Simulation summary

Crystal & Space group & System & Method & Remark & Result & experimental value \\
\hline
ZnHfS$_2$O & Cc & - & r²SCAN+D3(BJ)-ATM & - & hole effective mass m$_h$* harmonically averaged over directions 0.580 m_e; maximum zone-centre vibrational frequency of the computational cell 677.6 cm^-1 & - \\
CaCoCu2 & R3m & - & HSE & - & E$_{form}$ 0.00 eV/atom & - \\
Sr2IrZn & R3m & - & LDA & - & E$_{form}$ -0.24 eV/atom & - \\
rock salt CaTe & Fm$\bar{3}$m & - & r²SCAN & - & lattice constant a 6.389 Å; theoretical density 4.271 g/cm3; average nearest-neighbor distance ⟨d$_{NN}$⟩ 3.194 Å; average distance between Te and its 6 nearest neighbours 3.194 Å & a = 6.34 Å (rock-salt, 298 K), density 4.33 g/cm³ (B1) \\
ordered Sr$_{0.5}$Ca$_{0.5}$N$_2$ & C2 & uniaxially strained by +1% along [010] & LAK & - & density of electronic states g(E) within roughly 0.2 eV on either side of the Fermi level 0.438 states/eV per atom & - \\
NaLuBi$_2$O$_6$ & R3 & - & LDA & doubtful & orientationally averaged electronic relative permittivity ε$_r$,∞ 6.676; directionally averaged long-wavelength refractive index 2.584 & - \\
ordered Hg$_{0.5}$Zn$_{0.5}$Te & P3m1 & - & vdW-DF3-opt1 & - & E$_{form}$ -0.20 eV/atom & - \\
NbPd$_3$Zn$_2$ & P4/mmm & - & r²SCAN+D3(BJ) & - & density of electronic states g(E) within roughly 0.2 eV on either side of the Fermi level 0.369 states/eV per atom & - \\
InGaBSb3 & Cm & - & PET-MAD-S 1.6 (machine-learned potential) & - & atomic volume 26.4 A^3/atom & - \\
TiPd$_2$Cd & P4/mmm & - & r²SCAN & - & atomic volume 16.5 A^3/atom & - \\
Li$_2$TlAsI$_6$ & R$\bar{3}$ & uniaxially strained by -1% along [0001] & GGA-PBEsol & without LO-TO splitting & highest optical phonon frequency at Γ 249 cm^-1 & - \\
ScInAl$_2$O$_6$ & P$\bar{3}$m1 & - & GGA-PBEsol & - & incompressibility 202 GPa & - \\
Ba$_2$PdH$_4$ & I4/mmm & - & LAK & - & m$_e$* 0.62 m_e & - \\
Sb$_2$SSe$_2$ & Pnnm & - & MACE-MPA-0 (machine-learned potential) & - & Debye temperature from elastic constants 177.5 K & - \\
In$_3$Ga$_2$P$_2$Sb$_3$ & R3m & - & r²SCAN & without LO-TO splitting & highest optical phonon frequency at Γ 317 cm^-1 & - \\
Sr4Sc4In3Ga & I4mm & -1% uniaxial strain along [110] & PET-OMat-S (machine-learned potential) & - & lowest zone-center optical phonon frequency (negative if imaginary) 58.51 cm^-1 & - \\